{"formula": "AuPtF6", "sg": "C2/c, monoclinic", "xc": "r2SCAN shifted to the HSE06 gap", "direct contribution to the absorption coefficient at 589 nm [per μm]": 25}
{"formula": "PtIr2Ca8", "sg": "Cm, monoclinic", "xc": "DFT (r2SCAN)", "principal EFG component Vzz at the Ir site [×10²¹ V/m²]": -11.3, "asymmetry parameter of the electric field gradient at Ir": 0.18, "magnitude of CQ(Ir) [MHz]": 224, "max. NQR freq. (Ir) [MHz]": 112, "principal EFG component Vzz at the Pt site [×10²¹ V/m²]": -8.58, "asymmetry parameter of the electric field gradient at Pt": 0.92}
{"formula": "Sc6Ni5Ir", "sg": "Cmmm", "xc": "DFT (r2SCAN)", "principal EFG component Vzz at the Ir site [×10²¹ V/m²]": -0.52, "asymmetry parameter of the electric field gradient at Ir": 0.44, "magnitude of CQ(Ir) [MHz]": 10.2, "max. NQR freq. (Ir) [MHz]": 5.25}
{"formula": "SO3", "sg": "P21/c", "case": "at 300 K", "xc": "r2SCAN+rVV10", "median τ of heat-carrying phonons along the κ_max direction [ps]": 1.6}
{"formula": "terbium orthotantalate", "sg": "C2/c, monoclinic", "case": "Co substituting for Ta", "xc": "r2SCAN with HSE06 band edges", "number of unpaired spins in charge state +2": 4}
{"formula": "AuZr2Ge2", "sg": "P4/mbm, tetragonal", "xc": "DFT (r2SCAN)", "magnitude of CQ(Au) [MHz]": 110, "max. NQR freq. (Au) [MHz]": 54.8}
{"formula": "barium metaantimonate", "sg": "P-31m, trigonal", "case": "W substituting for Sb", "xc": "DD-RSH-CAM", "trap depth Ec − Et (+1/0) [eV]": 2.06}
{"formula": "Fe14WGe", "sg": "Cmmm, orthorhombic", "xc": "r2SCAN+SOC", "orbital contribution to the W magnetic moment with spins oriented along the c axis [μB]": 0.082, "orbital moment μL of W for b-axis magnetisation [μB]": 0.035}
{"formula": "Au2Cu4Pt3", "sg": "C2/m, monoclinic", "xc": "DFT (r2SCAN)", "principal EFG component Vzz at the Au site [×10²¹ V/m²]": 13.4, "asymmetry parameter of the electric field gradient at Au": 0.11, "magnitude of CQ(Au) [MHz]": 178, "max. NQR freq. (Au) [MHz]": 89.1}
{"formula": "Sr2Ge3O8", "sg": "C2/m, monoclinic", "case": "Sb substituting for Ge, site 4h at 0 0.26 0.5, in the growth that favours it most", "xc": "r2SCAN with HSE06 band edges", "formation energy (charge +1, Fermi level at VBM) [eV]": -2.70, "formation energy (charge -1, Fermi level at VBM) [eV]": 4.95}
{"formula": "GaCoFeMn", "sg": "Pmmm, orthorhombic", "xc": "r2SCAN+SOC", "m_orb(Ga) for M ∥ a [μB]": -0.002}
{"formula": "Ni9Mn2Ge", "sg": "P4/mmm, tetragonal", "xc": "r2SCAN+SOC", "orbital contribution to the Mn magnetic moment with spins oriented along the c axis [μB]": 0.013, "m_orb(Mn) for M ∥ a [μB]": 0.013}
{"formula": "Zn3AuAg4Sr2", "sg": "P-4m2, tetragonal", "xc": "DFT (r2SCAN)", "magnitude of CQ(Au) [MHz]": 112, "max. NQR freq. (Au) [MHz]": 55.9}
{"formula": "Cu2InAlSe3S", "sg": "P1", "xc": "DFT (r2SCAN)", "per-axis rms displacement of Cu atoms from equilibrium at 0 K [angstrom]": 0.055, "per-axis rms displacement of In atoms from equilibrium at 0 K [angstrom]": 0.041, "per-axis rms displacement of Al atoms from equilibrium at 0 K [angstrom]": 0.052, "per-axis rms displacement of Se atoms from equilibrium at 0 K [angstrom]": 0.042, "per-axis rms displacement of S atoms from equilibrium at 0 K [angstrom]": 0.051}
{"formula": "Zn2AuMgY4", "sg": "R-3m, rhombohedral", "case": "Mössbauer hyperfine parameters of 197Au", "xc": "DFT (r2SCAN)", "nuclear quadrupole splitting of Au [mm/s]": 1.43, "principal EFG component Vzz at the Au site [×10²¹ V/m²]": 13.5, "asymmetry parameter of the electric field gradient at Au": 0.00}
{"formula": "Au2AgCa3", "sg": "Cmmm, orthorhombic", "xc": "DFT (r2SCAN)", "principal EFG component Vzz at the Au site [×10²¹ V/m²]": -1.52, "asymmetry parameter of the electric field gradient at Au": 0.33, "magnitude of CQ(Au) [MHz]": 20.1, "max. NQR freq. (Au) [MHz]": 10.2}
{"formula": "TiAuS2", "sg": "P6_3/mmc, hexagonal", "xc": "r2SCAN shifted to the HSE06 gap", "direct contribution to the absorption coefficient at 589 nm [per μm]": 17}
{"formula": "In2CuAsS2", "sg": "I-4m2, tetragonal", "xc": "HSE06+SOC", "intrinsic electrical conductivity divided by the relaxation time at 600 K [×10¹⁸ per Ω m s]": 0.011, "intrinsic electrical conductivity divided by the relaxation time at 900 K [×10¹⁸ per Ω m s]": 0.16}
{"formula": "Ti2Se3", "sg": "R-3c", "xc": "r2SCAN+SOC", "m_orb(Ti) for M ∥ a [μB]": -0.020}
{"formula": "chalcopyrite cadmium silicon diarsenide", "case": "Si-on-As antisite defect", "xc": "hybrid DFT (HSE06)", "trap level Et − Ev (0/-1) [eV]": 0.35, "trap depth Ec − Et (0/-1) [eV]": 1.08}
{"formula": "IrRhCr2", "sg": "Pmm2, orthorhombic", "xc": "DFT (r2SCAN)", "principal EFG component Vzz at the Ir site [×10²¹ V/m²]": -12.3, "asymmetry parameter of the electric field gradient at Ir": 0.09, "magnitude of CQ(Ir) [MHz]": 242, "max. NQR freq. (Ir) [MHz]": 121}
{"formula": "Mg3WO6", "sg": "R-3", "case": "Sm on Mg's site, in the growth that favours it most", "xc": "r2SCAN with HSE06 band edges", "remark": "further charges may be stable", "formation energy (EF = Eg/2) [eV]": -0.16}
{"formula": "Ba3Pd", "sg": "Imm2", "xc": "r2SCAN+rVV10", "electronic density of states at the Fermi level N(EF) [per eV per atom]": 0.57, "band value of the electronic specific heat coefficient [mJ/(mol K²)]": 5.36}
{"formula": "Li3NaSiO4", "sg": "I4_1/a, tetragonal", "case": "Si-on-Li antisite defect, site 16f at 0.03 0.09 0.56, in the growth that favours it most", "xc": "r2SCAN with HSE06 band edges", "remark": "further charges may be stable", "formation energy (charge +1, Fermi level at VBM) [eV]": -0.46}